First-principles data

tetragonal Zn4OTe2S in I-4 by HSE06+D3 -> calculated band gap 1.76 eV
rhombohedral Y6Pt7Ag in R-3, helium at an interstitial site by MS2 -> change of the cell's net moment with one He atom added 0.00 μB
tetragonal PdTi39N40 in I4 by r²SCAN -> formation energy -1.82 eV/atom
triclinic Cu2HgO4 in P-1 by r²SCAN -> magnetic moment 0.00 μB/atom
orthorhombic InRh3Te2S3 in P2_12_12_1 by r2SCAN+rVV10 -> formation energy -0.55 eV/atom
(130) orthorhombic CsBi2CuSe4 surface in Cmc2_1 by r2SCAN+rVV10 -> ionization potential 4.31 eV
(110) orthorhombic Hf2O2N surface in Immm by r2SCAN+D4 -> surface energy 2.36 J/m2
chopinite Mg3(PO4)2 by HSE06 -> formation energy -2.74 eV/atom [measured: formation enthalpy -3780.7 kJ/mol, or -3.0142 eV/atom (298 K)]